{"compound": "amorphous InGaZnO4", "system": "In atom (bonded to 5 O and 1 H; to 6 O without the defect; 2.03 Å from the defect) at an O vacancy holding one H (charge -1; as H on metal; the missing O was bonded to 2 In and 2 Zn; nearest metals Zn at 1.6 Å, Zn at 2.2 Å, In at 2.3 Å, In at 2.6 Å and Zn at 3.1 Å)", "method": "HSE06 on r²SCAN geometries", "remark": "such values missed their lab check, which had only other elements; a learned potential made the glass; it may ionize in a larger cell; metals trap two of the electrons, and in HSE06 such forms are almost never as stable as charge +1; includes a lasting rearrangement of the glass", "¹¹⁵In nuclear quadrupole coupling constant (C_Q) [MHz]": 262}
{"compound": "amorphous In2O3 (a-In2O3)", "system": "In atom (bonded to 6 O; 2.44 Å from the defect) at interstitial H (charge +1; as a hydroxyl; nearest metals In at 2.4 Å, In at 2.4 Å, In at 2.8 Å, In at 2.9 Å and In at 3.3 Å)", "method": "HSE06 on r²SCAN geometries", "remark": "such values missed their lab check, which had only other elements; a learned potential made the glass", "¹¹⁵In nuclear quadrupole coupling constant (C_Q) [MHz]": -107}